DFT results

1. ZrAl in Cmcm, interstitial C next to a vacancy of Al, in a hole beside the vacant site: r²SCAN relaxation volume (192-site supercell) -1.1 Å³, distance from the defect atom to the nearest Al atom 2.10 Å, distance from the C defect atom to the center of the vacant site 2.16 Å
2. cubic aluminum antimonide, Zr_Al center, defect charge +1, conc. 1E20 cm-3, temp. 300 K, relaxation-time approx., w/o free-carrier scattering: r2SCAN + T-matrix and Boltzmann transport (remark: this method missed its lab check on dopants that give free carriers; the defect's scattering is probably a little low) phonon frequency (below which 50% of the heat is carried) 1.3 THz, phonon mean free path (below which 50% of the heat is carried) 180 nm